According to r²SCAN, Li2AuBi (P63/mmc) has a D(EF) of 0.07 per eV per atom.
According to r²SCAN, MnCo2 (I4/mmm) has a D(EF) of 0.339 per eV per atom.
At the r2SCAN+rVV10 level, Mn5FeAl2 (P-4m2) shows a D(EF) of 0.53 per eV per atom.
According to r²SCAN, Hf3Pd2CuAl3 (P-62m) has a D(EF) of 0.401 per eV per atom.
According to r2SCAN+rVV10, Rb3Mg2HgBi3 (Cmme) has a D(EF) of 0.00 per eV per atom.
At the r²SCAN level, UPS (P4/nmm) shows a D(EF) of 0.457 per eV per atom.